Simulation summary

Crystal & System & Theory & Remark & Result \\
\hline
monoclinic Ga2O3 & Cr atom occupying a Ga lattice site, Ga_oct site, q = 0, total spin moment 3 μ_B per defect & DFT-HSE06 & - & Cr self-force constant along the softest principal axis 20.9 eV/Å²; intermediate principal value of the onsite force-constant tensor Φ_ii of the chromium atom 25.2 eV/Å²; on-site IFC of Cr (stiffest axis) 26.0 eV/Å² \\
reaction Pt(PF3)4(g) + 1/2 Si2H6(g) → PtSi(s) + 4 PF3(g) + 3/2 H2(g) & - & rev-vdW-DF2 & this method missed its lab check, putting depositions too far uphill & electronic energy of reaction 0.10 eV; free energy change of the reaction at 200 °C, 1 bar of each gas -2.94 eV; free energy change of the reaction at 300 °C, 1 bar of each gas -3.51 eV; free energy change of the reaction at 400 °C, 1 bar of each gas -4.07 eV \\
aqueous Si-N acid hydrolysis of Si(NHSiH3)(OH)2-NHSiH3 (SiN cluster model) with H3O⁺ & with 3 extra explicit water molecules and 1 M etchant, via an associative route & PBE0-D3(BJ)/SMD//B3LYP-D4 & this method missed its lab check; in ωB97M-V/SMD it lies below a neighboring minimum, so is no barrier from that side & relative Gibbs energy of TS2 (hydrogen transfer, 25 °C, separated reactants as zero) 32.3 kJ/mol; ΔG(TS3, H transfer) vs. separated reactants at 25 °C 39.4 kJ/mol \\
H-transfer step from adsorbed CH2C(CH)O to the Rh(111) surface, CH2C(CH)O* → CH2C(C)O* + H* & - & optB88-vdW//rev-vdW-DF2 & not checked against measurements & reaction energy for separately adsorbed reactants and products -0.02 eV \\